{"formula": "HCO on MeCp-covered Ir(111) (MeCp coverage 1.9 nm⁻²)", "case": "lateral cell area: 1.61 nm²", "xc": "rev-vdW-DF2", "remark": "this method missed its lab check on clean surfaces", "reaction energy to form it from the gases CH4, H2O and H2 [eV]": 1.23}
{"formula": "single F-for-O substitution in a low-density model of amorphous InGaZnO4 at 5.24 g/cm³", "case": "O site originally coordinated by two Ga (1.84, 1.84 Å) and one Zn (2.04 Å), Fermi level at the CBM, referenced to ½F2 and ½O2", "xc": "DFT (r2SCAN)", "remark": "a learned potential made the glass; not checked against measurements; one site in one model; in a larger cell the conduction band may take its electrons; the ion has left its site, so it's more like an interstitial near a neutral vacancy", "E_form, charge state -1 [eV]": 0.66}
{"formula": "SiHF adsorbed on Si-terminated C54-TiSi2(111) precovered with 17.6 Si per nm²", "case": "1.36 nm² cell", "xc": "r2SCAN+rVV10//rev-vdW-DF2", "remark": "the same calculation in rev-vdW-DF2 missed its lab check on clean surfaces; the surface itself rearranges; the layer rearranges into a lower form than its reference; the layer has a lower arrangement that the search missed; the search may have missed a lower arrangement of the layer", "reaction energy to form it from the gases HF, SiH4 and H2 [eV]": -2.12, "adsorption energy penalty vs. the clean surface (positive = weaker binding) [eV]": -0.48}
{"formula": "P2 adsorbed on Mo(321)", "xc": "optB88-vdW//rev-vdW-DF2", "remark": "the same calculation in rev-vdW-DF2 missed its lab check; some starts fell apart, so it may be short-lived", "ΔE_form (ref. PH3(g) and H2(g)) [eV]": -3.67}